DFT results

Formula, Space group, Method, Result
Nd3O7Sb, #63, r2SCAN, depth of the self-trapped hole's level 1.41 eV; hole self-trapping energy 0.452 eV
LaYO2(O2), Cm, r2SCAN, depth of the self-trapped hole's level 2.11 eV; hole self-trapping energy 0.944 eV
Hf3GeO8, I-42m, r2SCAN, depth of the self-trapped hole's level 1.52 eV; hole self-trapping energy 0.486 eV
γ-Ca2SiO4, Pnma, r2SCAN, depth of the self-trapped hole's level 2.14 eV; hole self-trapping energy 0.748 eV
HfLaO6Sb, #149, r2SCAN, depth of the self-trapped hole's level 2.15 eV; hole self-trapping energy 0.82 eV
BaNNb3O7, #8, r2SCAN, depth of the self-trapped hole's level 1.37 eV; hole self-trapping energy 0.561 eV
GaNbO3, #12, r2SCAN, depth of the self-trapped hole's level 1.86 eV; hole self-trapping energy 1.03 eV
sillenite Bi12O20Ti, -, r2SCAN, depth of the self-trapped hole's level 0.95 eV; hole self-trapping energy 0.26 eV
Ga2GeO5, #58, r2SCAN, depth of the self-trapped hole's level 2.16 eV; hole self-trapping energy 0.929 eV
Ag3Cl6Y, #148, r2SCAN, depth of the self-trapped hole's level 1.63 eV; hole self-trapping energy 0.703 eV
ε-silver vanadium oxide, -, r2SCAN, depth of the self-trapped hole's level 0.84 eV; hole self-trapping energy 0.36 eV; depth of the level of a hole self-trapped on O 0.00 eV
CaO6SnTe, #149, r2SCAN+rVV10, depth of the self-trapped hole's level 1.94 eV; hole self-trapping energy 0.715 eV